formula	symmetry	functional	remark	magnetization M [μB/atom]
monoclinic FeCo2Se3	P2_1/m, No. 11	r²SCAN+rVV10	-	0.00
orthorhombic Zn5Ta3Ba	Cmce, No. 64	DFT (r2SCAN)	-	0.00
orthorhombic AlBeAsTe	Pmn2_1, No. 31	r²SCAN+rVV10	-	0.00
Mo2Te3	Cmcm	r²SCAN+rVV10	the magnetic order is undecided	0.13
rhombohedral Al2Mg2C2S	R-3m, No. 166	r²SCAN+rVV10	-	0.00
tetragonal TiFeBa3N4	P4/nmm, No. 129	DFT (r2SCAN)	the magnetic order is undecided	0.00
trigonal Bi4TeS5	P-3m1, No. 164	r²SCAN+rVV10	-	0.00
monoclinic GeB2Se5	C2/c, No. 15	r²SCAN+rVV10	-	0.00
hexagonal Ru3Ge	P6_3/mmc, No. 194	DFT (r2SCAN)	-	0.52
monoclinic In4FeSi5	C2/m, No. 12	DFT (r2SCAN)	-	0.00
BaYZrPdAu	I4/mmm	DFT (r2SCAN)	-	0.00
orthorhombic Sn2ZnSiO5	P2_12_12_1, No. 19	r²SCAN+rVV10	-	0.00
Bi	P63mc	r²SCAN+rVV10	-	0.00
monoclinic WV6Y	P2_1/m, No. 11	DFT (r2SCAN)	the magnetic order is undecided	0.15
monoclinic MoZn4N4	P2_1/c, No. 14	DFT (r2SCAN)	-	0.00
rhombohedral Mg3B2N4	R-3m, No. 166	DFT (r2SCAN)	-	0.00
wolframite-type magnesium molybdate	-	DFT (r2SCAN)	-	0.00
orthorhombic Mo3Fe7O18	Cmmm, No. 65	r²SCAN+U	-	0.14
TiTa3N6	F222	DFT (r2SCAN)	-	0.00
low quartz (silicon(IV) oxide)	-	DFT (r2SCAN)	-	0.00
KCuFeO2F2	P4/nmm	r²SCAN+U	-	0.00
orthorhombic Y3B	Cmcm, No. 63	DFT (r2SCAN)	the magnetic order is undecided	0.42
rhombohedral Mn7Ni2Mg11Ge10O40	R-3m, No. 166	r²SCANh	the magnetic order is undecided	0.13
tetragonal Ti2AsF	I4/mmm, No. 139	r²SCAN+rVV10	-	0.00
monoclinic RuInO3	P2_1/c, No. 14	DFT (r2SCAN)	the magnetic order is undecided	0.20
monoclinic NbOsO4	Pc, No. 7	DFT (r2SCAN)	-	0.00
La4B6O15	I-43d	hybrid DFT (HSE06)	-	0.00
rhombohedral Cr7Ni6LaO18	R-3, No. 148	hybrid DFT (HSE06)	-	0.00
orthorhombic FeNaSe2	Fddd, No. 70	DFT (r2SCAN)	-	0.00
LiNbFe2P2	Pmma	DFT (r2SCAN)	-	0.00
Ti5Mn4	P-3m1	DFT (r2SCAN)	the magnetic order is undecided	0.37
Ba2Mn2OSe2F2	I4/mmm	DFT (r2SCAN)	-	0.00